Relaxed structures from a DFT study of interstitial Si near the interface of SiO2 on Si3N4

They can include metastable forms and reference structures, such as a clean host or a free molecule. Learned potentials proposed many of the starting structures, and made any amorphous part.

A periodic cell (H11N81O75Si98, charge -2), relaxed in r2SCAN:
265
Lattice="11.3 0 0 0 11.3 0 0.0291 0.0511 25.4063" pbc="T T T"
O 6.297 10.071 0.095
Si 6.874 8.557 0.227
N 1.776 6.427 0.319
Si 3.222 9.668 0.303
O 10.529 10.538 0.293
O 8.954 5.938 0.388
N 10.72 7.822 0.421
Si 9.657 2.213 0.677
O 5.006 5.861 0.762
N 4.192 8.295 0.783
O 11.116 2.906 0.892
N 1.688 9.207 0.885
Si 1.18 1.969 1.03
Si 6.144 4.748 1.085
N 3.796 11.076 1.061
N 8.337 3.062 1.288
Si 3.489 3.805 1.325
Si 5.532 10.853 1.254
Si 10.009 6.593 1.434
N 6.3 0.986 1.554
O 2.576 2.5 1.636
N 5.105 3.457 1.68
N 9.284 0.816 1.787
N 6.644 7.883 1.796
Si 10.648 11.076 1.866
N 11.195 5.466 1.991
Si 1.52 6.091 1.955
Si 7.796 1.547 2.051
N 0.698 0.831 2.173
N 2.72 4.952 2.312
Si 5.047 8.33 2.348
N 7.122 5.232 2.439
Si 1.33 9.109 2.599
Si 5.528 2.092 2.679
Si 8.049 3.84 2.812
N 11.006 9.714 2.832
N 5.239 9.967 2.753
N 9.168 7.084 2.917
Si 3.782 10.914 2.854
Si 7.416 6.883 2.967
H 10.279 9.026 2.998
N 1.519 7.46 3.093
N 7.083 2.48 3.383
H 3.69 6.754 3.443
N 4.349 1.129 3.526
Si 10.994 4.585 3.469
N 2.413 10.105 3.511
N 0.896 3.392 3.706
N 4.424 7.412 3.659
Si 0.715 1.664 3.791
N 9.493 3.824 3.753
Si 2.431 4.211 3.833
H 9.748 1.89 4.1
N 10.464 1.239 4.389
N 11.196 5.962 4.636
Si 9.701 6.711 4.571
N 6.847 7.372 4.568
N 3.633 3.43 4.663
N 1.974 1.099 4.818
Si 1.435 6.803 4.773
Si 3.553 1.798 4.922
N 2.461 5.513 4.864
Si 1.919 10.685 5.099
N 8.484 5.555 5.155
Si 5.255 7.16 5.153
H 7.405 2.454 5.253
Si 9.045 4.003 5.486
N 0.336 10.399 5.649
Si 10.28 0.309 5.76
N 9.289 7.804 5.847
Si 7.806 6.861 5.928
N 8.075 2.697 5.988
N 4.943 5.644 5.967
Si 3.472 4.696 6.085
N 1.883 7.685 6.207
N 3.115 10.155 6.247
H 10.97 4.878 6.34
N 8.903 10.71 6.274
N 4.189 1.533 6.497
N 5.076 8.259 6.536
H 5.581 10.662 6.487
N 10.251 4.228 6.635
Si 3.373 8.52 6.793
Si 9.287 9.116 6.903
Si 4.318 11.195 6.992
N 10.766 0.876 7.263
Si 5.825 5.288 7.416
N 7.036 6.585 7.41
Si 0.372 10.647 7.355
Si 4.38 3.01 7.466
N 2.266 5.17 7.45
Si 7.448 2.51 7.599
N 6.093 3.571 7.658
N 7.687 9.184 7.734
Si 1.855 6.774 7.755
Si 6.329 8.15 7.847
Si 7.931 10.929 7.762
N 10.772 9.305 7.949
N 6.778 0.928 7.998
N 1.651 0.205 8.114
Si 10.316 3.778 8.25
N 0.654 3.148 8.31
N 3.179 7.713 8.334
Si 0.56 1.492 8.382
N 8.959 2.731 8.512
Si 2.056 4.026 8.698
N 4.225 11.034 8.727
N 4.934 5.57 8.843
N 3.397 3.004 8.924
N 0.618 6.986 8.976
N 8.904 11.158 9.159
Si 0.267 8.637 9.301
Si 5.642 0.545 9.405
Si 4.304 7.02 9.446
Si 2.613 11.039 9.438
N 5.613 8.163 9.463
Si 9.427 1.455 9.557
H 5.219 4.916 9.562
N 10.268 4.866 9.579
N 11.097 1.225 9.915
N 1.718 9.589 9.871
H 9.398 4.869 10.09
N 1.735 4.812 10.223
Si 0.29 5.75 10.202
N 6.521 10.611 10.245
N 5.252 1.725 10.451
Si 3.713 2.275 10.502
Si 8.071 11.158 10.641
N 2.395 1.035 10.667
Si 5.879 9.167 10.827
N 10.918 8.723 10.894
N 8.463 1.556 10.963
H 8.813 7.081 11.039
N 3.862 6.524 11.056
Si 0.709 0.871 11.297
Si 2.929 5.037 11.415
Si 1.193 9.251 11.464
N 3.639 3.51 11.802
N 11.189 6.282 11.841
Si 9.999 7.567 11.756
N 4.476 9.233 11.92
O 7.021 8.75 11.964
N 8.73 10.74 12.224
Si 3.767 7.691 12.315
N 0.958 10.704 12.27
Si 9.171 1.13 12.418
N 2.045 8.066 12.435
N 10.851 1.602 12.466
O 2.243 5.479 12.842
O 5.622 4.793 12.943
Si 1.153 6.665 12.949
Si 7.449 9.955 13.003
N 6.127 11.117 13.062
Si 4.552 3.579 13.281
N 9.646 8.185 13.324
Si 4.617 10.319 13.306
H 10.184 9.031 13.491
O 3.26 11.181 13.562
O 8.175 1.644 13.705
O 5.506 2.347 13.726
N 4.666 7.113 13.77
Si 1.67 10.839 13.792
Si 6.02 6.021 13.905
O 7.47 6.797 13.887
Si 6.568 1.191 13.969
Si 0.024 2.015 14.046
O 1.197 3.158 14.198
Si 9.453 3.434 14.431
O 0.819 6.942 14.534
Si 8.449 7.957 14.517
O 0.868 0.685 14.572
O 3.62 3.811 14.664
O 1.46 9.531 14.713
N 7.612 9.464 14.67
N 4.879 9.62 14.909
Si 4.516 7.994 15.243
O 6.213 5.23 15.325
Si 2.25 3.324 15.416
Si 1.504 8.106 15.448
O 6.505 0.574 15.495
Si 6.331 10.233 15.637
O 3.034 7.741 15.828
O 9.143 7.699 15.96
O 9.401 3.28 16.067
O 2.518 1.88 16.175
O 5.599 7.459 16.366
O 1.456 4.282 16.559
Si 6.295 6.024 16.718
O 0.049 1.283 16.921
O 0.78 8.269 16.887
O 10.447 5.703 16.977
Si 10.105 2.287 17.137
Si 1.616 0.997 17.233
Si 9.27 6.77 17.271
O 6.179 10.023 17.267
O 7.766 6.145 17.399
O 1.788 10.667 17.434
O 8.846 1.364 17.505
Si 0.236 4.676 17.606
O 5.402 5.149 17.707
Si 1.124 9.313 18.087
O 10.736 3.366 18.168
O 4.617 2.788 18.295
O 7.207 3.25 18.545
O 2.165 1.62 18.643
Si 5.757 10.775 18.644
O 4.278 0.145 18.706
Si 7.874 1.779 18.708
Si 5.725 3.912 18.673
O 9.612 7.553 18.672
O 10.992 9.776 18.704
O 6.7 0.74 18.866
Si 3.735 1.648 19.043
O 0.711 5.353 18.986
O 1.987 8.466 19.221
Si 9.908 8.901 19.536
O 8.495 9.643 19.793
O 8.866 1.619 19.952
O 5.957 9.843 19.97
O 5.652 4.612 20.123
O 3.771 6.592 20.194
Si 2.452 7.522 20.495
O 3.851 2.115 20.587
Si 0.73 5.046 20.582
O 1.79 3.83 20.732
Si 7.304 9.845 20.893
Si 4.78 5.617 21.044
O 10.57 8.785 21.024
O 1.31 6.496 21.087
O 10.632 4.562 21.329
Si 8.866 1.003 21.432
Si 3.098 3.236 21.473
O 7.581 11.293 21.625
O 10.161 0.071 21.689
O 2.883 8.522 21.705
O 3.955 4.536 21.933
O 5.771 6.508 21.93
O 7.254 8.658 21.993
Si 10.799 9.957 22.153
O 8.911 2.405 22.255
O 1.077 10.271 22.377
Si 10.056 3.549 22.523
O 2.675 2.421 22.776
Si 6.799 7.343 22.855
O 11.31 2.639 22.955
Si 2.164 9.219 22.968
O 8.078 6.412 23.239
O 10.105 9.393 23.486
Si 1.425 2.887 23.663
O 1.452 4.57 23.715
O 9.432 4.36 23.778
O 1.266 8.138 23.78
O 3.668 6.494 23.977
O 3.209 9.818 24.055
N 6.113 7.717 24.368
Si 8.341 5.349 24.46
Si 2.528 5.46 24.569
H 9.549 1.792 24.708
O 1.522 1.814 24.869
O 6.939 4.714 25.011
Si 4.703 7.102 25.111
Si 9.962 9.218 25.087
O 3.341 4.195 25.171
O 8.441 8.844 25.331
Si 1.073 7.953 25.377

A periodic cell (H11N81O75Si98, charge -1, net moment 1 μB), relaxed in r2SCAN:
265
Lattice="11.3 0 0 0 11.3 0 0.0291 0.0511 25.4063" pbc="T T T"
O 6.313 10.124 0.12
Si 6.878 8.602 0.236
N 1.802 6.465 0.339
Si 3.226 9.72 0.31
O 10.516 10.57 0.323
O 9 5.912 0.37
N 10.73 7.852 0.422
Si 9.655 2.242 0.695
O 4.999 5.91 0.791
N 4.198 8.35 0.803
O 11.108 2.941 0.929
N 1.69 9.253 0.885
Si 1.173 2.004 1.054
Si 6.135 4.793 1.098
N 3.799 11.131 1.079
N 8.329 3.092 1.292
Si 3.491 3.828 1.333
Si 5.534 10.9 1.273
Si 10.026 6.607 1.417
N 6.297 1.029 1.597
O 2.577 2.527 1.655
N 5.104 3.5 1.717
N 9.288 0.856 1.828
N 6.646 7.939 1.814
Si 10.647 11.111 1.89
N 11.22 5.497 1.998
Si 1.542 6.125 1.967
Si 7.799 1.586 2.077
N 0.698 0.87 2.211
N 2.734 4.969 2.337
N 7.129 5.275 2.438
Si 5.05 8.39 2.368
Si 1.334 9.16 2.595
Si 5.539 2.14 2.717
Si 8.059 3.884 2.81
N 5.236 10.029 2.78
N 9.178 7.109 2.9
N 11.009 9.75 2.857
Si 3.785 10.988 2.877
Si 7.422 6.922 2.962
H 10.291 9.042 2.971
N 1.522 7.51 3.092
N 7.096 2.533 3.409
Si 11.012 4.608 3.465
H 3.682 6.83 3.48
N 2.412 10.162 3.511
N 4.347 1.212 3.6
N 0.916 3.424 3.74
N 9.515 3.844 3.74
N 4.434 7.471 3.687
Si 0.741 1.696 3.831
Si 2.436 4.249 3.865
H 9.765 1.891 4.129
N 10.498 1.28 4.457
Si 9.702 6.722 4.544
N 11.204 5.987 4.641
N 6.863 7.403 4.577
N 2.488 5.606 4.829
Si 1.423 6.865 4.758
N 1.998 1.136 4.88
N 3.564 3.486 4.853
Si 3.574 1.841 5.053
N 8.47 5.564 5.115
Si 1.929 10.714 5.101
H 7.474 2.41 5.248
Si 5.278 7.204 5.166
Si 9.053 4.022 5.464
N 0.363 10.43 5.681
Si 10.315 0.331 5.811
N 9.306 7.795 5.844
Si 7.821 6.862 5.924
N 8.145 2.675 5.977
N 4.947 5.674 6
Si 3.444 4.82 6.061
N 1.883 7.719 6.211
N 3.12 10.152 6.232
H 5.625 10.7 6.301
N 8.963 10.696 6.318
H 10.868 5.015 6.396
N 4.225 1.541 6.627
N 5.108 8.29 6.561
N 10.186 4.314 6.664
Si 3.393 8.528 6.794
Si 9.331 9.092 6.904
Si 4.374 11.145 6.906
N 10.773 0.854 7.353
N 2.267 5.186 7.401
Si 5.855 5.276 7.418
N 7.057 6.588 7.41
Si 0.405 10.655 7.386
Si 7.535 2.483 7.582
N 6.19 3.58 7.648
Si 1.852 6.798 7.736
N 7.756 9.176 7.802
Si 8.071 10.909 7.831
N 6.882 0.862 7.917
Si 4.612 2.758 7.92
Si 6.373 8.158 7.871
N 10.795 9.304 7.947
N 1.667 0.221 8.171
N 0.586 3.164 8.273
Si 10.268 3.795 8.252
N 3.198 7.694 8.322
Si 0.557 1.505 8.461
N 8.995 2.684 8.55
Si 1.938 4.085 8.644
N 4.312 10.848 8.629
N 3.224 3.091 8.908
N 4.972 5.561 8.852
N 0.596 6.973 8.938
Si 5.703 0.462 9.193
Si 0.266 8.62 9.287
N 8.937 11.187 9.314
Si 4.327 7.019 9.435
Si 2.708 10.924 9.374
N 5.638 8.175 9.487
N 5.166 1.968 9.614
N 10.196 4.896 9.57
H 5.348 4.999 9.609
Si 9.481 1.497 9.715
N 1.748 9.529 9.849
N 11.185 1.335 10.089
H 9.339 4.862 10.101
N 1.651 4.839 10.182
Si 0.215 5.774 10.186
N 6.44 10.735 10.335
Si 3.671 2.311 10.37
N 2.656 0.895 10.622
Si 5.844 9.206 10.846
Si 8.022 11.257 10.751
N 10.902 8.717 10.87
N 8.374 1.667 11.018
N 3.836 6.492 11.02
H 8.761 7.122 11.002
Si 1.036 0.951 11.346
Si 2.878 5.028 11.334
Si 1.177 9.232 11.436
N 3.606 3.479 11.716
Si 9.938 7.598 11.742
N 11.115 6.29 11.825
N 4.424 9.17 11.916
O 7.016 8.843 11.959
N 0.936 10.701 12.21
Si 3.722 7.627 12.303
N 2.005 8.039 12.437
N 8.568 10.941 12.4
Si 8.736 1.378 12.638
O 2.185 5.447 12.766
Si 1.093 6.635 12.922
O 5.553 4.659 13.011
Si 7.328 10.013 13.08
N 5.929 11.077 13.105
N 10.058 2.263 13.205
Si 4.353 3.564 13.304
N 9.534 8.227 13.293
Si 4.483 10.207 13.341
Si 0.421 1.96 13.355
H 10.107 9.035 13.521
O 3.134 11.06 13.62
O 7.599 1.846 13.744
O 4.991 2.162 13.752
O 7.378 6.774 13.844
N 4.59 7.014 13.753
Si 1.537 10.771 13.788
Si 5.96 5.942 13.919
Si 6.172 1.15 14.074
O 1.05 3.24 14.138
Si 9.512 3.63 14.222
O 0.74 0.725 14.406
O 0.698 6.892 14.493
Si 8.345 7.943 14.495
O 3.434 3.894 14.655
N 7.477 9.437 14.708
O 1.203 9.498 14.712
N 4.749 9.502 14.921
Si 4.392 7.882 15.232
Si 2.08 3.344 15.4
O 6.192 5.193 15.352
Si 1.356 8.057 15.43
O 6.196 0.49 15.572
O 10.093 3.025 15.629
O 2.887 7.671 15.747
Si 6.164 10.136 15.684
O 9.065 7.672 15.922
O 2.337 1.881 16.129
O 5.444 7.376 16.38
O 1.36 4.327 16.524
Si 6.217 5.99 16.749
O 0.71 8.217 16.902
Si 10.202 2.191 16.99
O 10.304 5.651 16.952
O 11.308 1.028 17.074
O 8.733 1.587 17.219
Si 1.605 0.918 17.262
Si 9.19 6.778 17.264
O 6.061 9.887 17.298
O 7.675 6.19 17.431
O 1.86 10.588 17.411
Si 0.127 4.657 17.571
O 5.359 5.092 17.738
O 10.678 3.301 18.067
Si 1.138 9.268 18.08
O 4.627 2.747 18.333
O 2.184 1.576 18.634
Si 7.894 1.768 18.575
O 7.202 3.235 18.609
O 9.6 7.556 18.642
Si 5.752 10.741 18.648
O 6.755 0.676 18.683
Si 5.717 3.882 18.726
O 11.027 9.753 18.725
O 4.29 0.127 18.775
O 0.609 5.326 18.951
Si 3.736 1.623 19.086
O 2.024 8.434 19.195
Si 9.921 8.884 19.537
O 8.956 1.465 19.742
O 8.505 9.617 19.783
O 5.973 9.851 19.992
O 5.656 4.602 20.165
O 3.798 6.595 20.2
Si 0.714 5.055 20.546
Si 2.476 7.518 20.488
O 3.825 2.117 20.62
O 1.783 3.847 20.7
Si 7.328 9.85 20.89
O 1.315 6.496 21.037
O 10.569 8.764 21.034
Si 4.787 5.622 21.072
Si 8.921 0.991 21.284
O 10.627 4.593 21.313
Si 3.071 3.258 21.482
O 10.202 0.069 21.628
O 7.62 11.324 21.555
O 2.892 8.517 21.706
O 8.937 2.426 22.042
O 3.931 4.554 21.952
O 5.776 6.519 21.958
O 7.263 8.688 22.015
Si 10.816 9.961 22.137
O 1.095 10.272 22.361
Si 10.031 3.562 22.468
O 2.629 2.454 22.785
Si 6.799 7.374 22.872
O 11.273 2.674 22.973
Si 2.181 9.23 22.965
O 8.081 6.452 23.262
O 10.122 9.446 23.494
Si 1.389 2.922 23.679
O 9.341 4.32 23.722
O 1.438 4.603 23.749
O 1.282 8.154 23.787
O 3.676 6.527 23.993
O 3.216 9.845 24.061
N 6.109 7.761 24.385
Si 8.33 5.356 24.451
Si 2.536 5.489 24.579
H 9.559 1.806 24.73
O 1.497 1.852 24.891
O 6.921 4.754 25.026
Si 4.701 7.147 25.131
Si 9.967 9.252 25.09
O 3.353 4.225 25.184
O 8.448 8.862 25.334
Si 1.086 7.985 25.383

A periodic cell (H11N81O75Si98, charge -1, net moment 1 μB), relaxed in r2SCAN:
265
Lattice="11.3 0 0 0 11.3 0 0.0291 0.0511 25.4063" pbc="T T T"
O 6.308 10.104 0.118
Si 6.879 8.585 0.239
N 1.799 6.444 0.335
Si 3.225 9.704 0.312
O 10.531 10.556 0.304
O 8.967 5.936 0.389
N 10.733 7.835 0.424
Si 9.659 2.231 0.682
O 5.005 5.89 0.784
N 4.198 8.332 0.799
O 11.117 2.92 0.914
N 1.691 9.232 0.884
Si 1.183 1.984 1.042
Si 6.141 4.773 1.092
N 3.798 11.114 1.082
N 8.336 3.079 1.289
Si 3.493 3.814 1.335
Si 5.532 10.881 1.272
Si 10.02 6.602 1.426
N 6.295 1.011 1.59
O 2.581 2.512 1.656
N 5.106 3.483 1.716
N 9.286 0.837 1.801
N 6.642 7.919 1.815
Si 10.649 11.095 1.873
N 11.208 5.479 1.994
Si 1.533 6.104 1.964
Si 7.801 1.57 2.062
N 0.706 0.847 2.192
N 2.728 4.953 2.337
N 7.126 5.255 2.438
Si 5.046 8.37 2.365
Si 1.328 9.138 2.589
Si 5.537 2.119 2.713
Si 8.057 3.866 2.808
N 11.004 9.734 2.84
N 5.234 10.008 2.78
N 9.172 7.1 2.907
Si 3.784 10.967 2.876
Si 7.415 6.903 2.964
H 10.281 9.035 2.976
N 1.509 7.488 3.092
N 7.096 2.511 3.399
Si 11.004 4.588 3.461
H 3.668 6.809 3.458
N 2.41 10.136 3.503
N 4.345 1.191 3.6
N 0.907 3.401 3.731
N 9.51 3.823 3.743
N 4.421 7.444 3.675
Si 0.736 1.671 3.809
Si 2.426 4.226 3.862
H 9.763 1.884 4.097
N 10.483 1.246 4.404
Si 9.691 6.7 4.545
N 11.191 5.962 4.639
N 6.845 7.383 4.577
N 2.469 5.58 4.832
Si 1.408 6.84 4.758
N 1.982 1.106 4.869
N 3.549 3.461 4.85
Si 3.558 1.816 5.049
N 8.452 5.545 5.102
Si 1.915 10.684 5.087
H 7.456 2.416 5.208
Si 5.256 7.173 5.157
Si 9.042 4.011 5.466
N 0.342 10.382 5.647
Si 10.297 0.284 5.746
Si 7.803 6.838 5.921
N 9.297 7.76 5.851
N 8.109 2.674 5.956
N 4.925 5.645 5.993
Si 3.42 4.793 6.065
N 1.859 7.693 6.215
N 3.096 10.122 6.224
N 8.935 10.662 6.252
H 10.853 5.009 6.397
H 5.573 10.656 6.381
N 4.187 1.518 6.632
N 5.075 8.254 6.551
N 10.163 4.322 6.677
Si 3.367 8.502 6.794
Si 9.311 9.071 6.891
Si 4.31 11.128 6.941
N 10.757 0.846 7.267
N 2.245 5.171 7.409
Si 5.822 5.257 7.417
N 7.033 6.557 7.404
Si 0.38 10.631 7.352
Si 7.489 2.478 7.551
N 6.145 3.559 7.654
Si 1.83 6.781 7.746
N 7.708 9.154 7.734
Si 7.989 10.887 7.724
Si 6.34 8.128 7.847
N 6.824 0.859 7.885
Si 4.578 2.728 7.93
N 10.775 9.29 7.946
N 1.658 0.202 8.111
N 0.564 3.161 8.288
Si 10.246 3.801 8.265
N 3.173 7.684 8.331
Si 0.554 1.494 8.36
N 8.953 2.692 8.509
Si 1.927 4.077 8.662
N 4.245 10.854 8.669
N 3.2 3.067 8.912
N 4.939 5.544 8.852
N 0.585 6.959 8.961
Si 5.666 0.443 9.196
N 8.885 11.142 9.174
Si 0.25 8.614 9.3
Si 4.311 7.009 9.439
Si 2.632 10.964 9.398
N 5.622 8.16 9.466
Si 9.444 1.43 9.561
N 5.116 1.932 9.649
N 10.206 4.877 9.609
H 5.326 4.988 9.608
N 11.125 1.209 9.911
N 1.713 9.552 9.857
N 1.687 4.829 10.211
H 9.391 4.776 10.198
Si 0.239 5.753 10.221
N 6.444 10.698 10.294
Si 3.606 2.293 10.395
N 2.465 0.96 10.656
Si 8.043 11.18 10.65
Si 5.852 9.182 10.825
N 10.918 8.702 10.897
N 8.468 1.568 10.964
N 3.869 6.503 11.044
H 8.798 7.082 11.064
Si 0.723 0.824 11.297
Si 2.928 5.019 11.368
Si 1.201 9.213 11.459
N 3.683 3.469 11.73
Si 9.986 7.565 11.778
N 11.168 6.271 11.863
O 7.021 8.774 11.928
N 4.463 9.218 11.923
N 8.711 10.743 12.216
Si 3.769 7.665 12.314
N 0.988 10.672 12.262
Si 9.173 1.123 12.426
N 2.046 8.023 12.42
N 10.864 1.563 12.46
O 2.244 5.426 12.806
O 5.605 4.785 12.926
Si 1.16 6.624 12.949
Si 7.444 9.948 13.007
N 6.111 11.107 13.058
Si 4.547 3.565 13.262
N 9.635 8.194 13.337
Si 4.61 10.297 13.323
H 10.197 9.018 13.528
O 5.51 2.323 13.648
O 3.263 11.176 13.567
O 8.165 1.625 13.704
N 4.661 7.095 13.765
Si 1.679 10.81 13.8
Si 6.019 6.007 13.9
O 7.46 6.8 13.873
Si 6.564 1.174 13.976
Si 0.025 1.978 14.046
O 1.201 3.119 14.188
Si 9.485 3.44 14.425
O 0.843 6.904 14.535
Si 8.437 7.953 14.528
O 0.856 0.642 14.574
O 3.615 3.777 14.631
O 1.486 9.487 14.696
N 7.597 9.461 14.671
N 4.872 9.598 14.913
Si 4.519 7.969 15.248
O 6.224 5.206 15.31
Si 2.247 3.299 15.413
O 6.477 0.567 15.496
Si 1.517 8.072 15.458
Si 6.315 10.222 15.652
O 3.044 7.705 15.842
O 9.132 7.695 15.967
O 9.449 3.305 16.056
O 2.523 1.86 16.169
O 5.624 7.438 16.346
O 1.46 4.269 16.544
Si 6.31 5.998 16.711
O 0.056 1.291 16.917
O 0.786 8.26 16.885
O 10.468 5.711 16.974
Si 10.118 2.299 17.142
Si 1.62 0.99 17.242
Si 9.278 6.762 17.279
O 6.163 10.011 17.273
O 7.78 6.115 17.389
O 1.786 10.661 17.431
O 8.841 1.391 17.481
Si 0.251 4.679 17.608
O 5.405 5.135 17.694
Si 1.125 9.306 18.09
O 10.746 3.374 18.176
O 4.616 2.789 18.307
O 2.167 1.621 18.645
O 7.206 3.25 18.555
O 4.278 0.147 18.717
Si 7.878 1.781 18.701
Si 5.726 3.913 18.683
O 9.609 7.546 18.678
O 10.99 9.765 18.699
Si 5.755 10.774 18.654
O 6.71 0.733 18.845
O 0.736 5.356 18.983
Si 3.735 1.65 19.057
O 1.993 8.469 19.222
Si 9.908 8.896 19.543
O 8.495 9.637 19.796
O 8.882 1.607 19.933
O 5.959 9.847 19.979
O 5.657 4.631 20.122
O 3.779 6.604 20.203
Si 2.461 7.533 20.503
O 3.851 2.117 20.6
Si 0.742 5.056 20.584
O 1.798 3.839 20.742
Si 7.308 9.852 20.9
O 10.576 8.789 21.029
Si 4.787 5.629 21.053
O 1.316 6.507 21.088
O 10.64 4.574 21.327
Si 8.876 1.008 21.422
Si 3.105 3.245 21.484
O 7.589 11.305 21.619
O 10.169 0.076 21.688
O 2.891 8.537 21.71
O 3.966 4.544 21.941
O 5.774 6.519 21.946
O 7.255 8.675 22.007
O 8.921 2.414 22.235
Si 10.805 9.964 22.156
O 1.082 10.281 22.384
Si 10.058 3.561 22.517
O 2.68 2.436 22.791
Si 6.799 7.36 22.867
O 11.312 2.659 22.967
Si 2.175 9.236 22.973
O 8.078 6.433 23.253
O 10.11 9.406 23.494
Si 1.428 2.904 23.671
O 1.462 4.587 23.733
O 9.42 4.364 23.772
O 1.285 8.147 23.787
O 3.681 6.515 23.991
O 3.215 9.845 24.065
N 6.117 7.745 24.385
Si 8.34 5.358 24.46
Si 2.544 5.475 24.577
H 9.559 1.805 24.715
O 1.525 1.835 24.884
O 6.933 4.734 25.02
Si 4.707 7.131 25.128
Si 9.969 9.233 25.093
O 3.357 4.211 25.185
Si 1.087 7.967 25.38
O 8.45 8.858 25.356
